Calculations on In incorporated on the Cd sublattice (InCd) (site 3 of 3) in MgCd₅Te₆ (magnesium cadmium telluride) (P2) (1 out of 10) with DFT-r2SCAN (remark: doubtful) yield an energy of substitution of 0.9 eV.

With DFT-PBEsol, we obtain for C incorporated on the O sublattice (CO) (next to 1 Rh) in Ba₃CaRh₂O₉ (barium calcium rhodium oxide) (P3̄m1) (1 out of 18) an energy of substitution of 5.5 eV.

Calculations on Al substituting for Ge (5-fold site) in Ni2ZrGe2 (P4/nmm) (1 in 16) with MACE-MPA-0 (machine-learned potential) yield an energy of substitution of 0.4 eV.

Calculations on Mn incorporated on the Ti sublattice (MnTi) in TiTaAlC (titanium tantalum aluminum carbide) (P6̄m2) (1 out of 8) with r2SCAN+rVV10 yield an energy of substitution of 1.8 eV.